Computed values

With DD-RSH-CAM, we obtain for rhombohedral InGa4PAs4 [R3m] (ε_biax = +1.5% in the (0001) plane, all other strains zero) a calculated smallest direct gap of 0.734 eV. With r2SCAN+D3(BJ)-ATM, we obtain for rhombohedral KLiSn2Br6 [R3] a calculated smallest direct gap of 2.563 eV.